Computed values

Crystal, Space group, Functional, Result
RuNi3GeSi3, Pm, PET-OMat-S (machine-learned potential), Voigt–Reuss–Hill shear modulus 83.40 GPa; Young's modulus (Voigt–Reuss–Hill average) 215.4 GPa; Poisson's ratio from the Hill-averaged bulk and shear moduli 0.291; polycrystalline longitudinal elastic wave velocity v_l 6.368 km s⁻¹; transverse acoustic velocity v_T in polycrystalline form 3.455 km s⁻¹; θ_D from the mean sound velocity 489.4 K
Pt1 S2, "P6₃mc, No. 186", DFT (LDA), Voigt–Reuss–Hill shear modulus 34.13 GPa; Young's modulus (Voigt–Reuss–Hill average) 86.86 GPa; elastic stiffness coefficient c11 198.9 GPa; elastic stiffness coefficient c12 80.66 GPa; elastic stiffness coefficient c13 31.40 GPa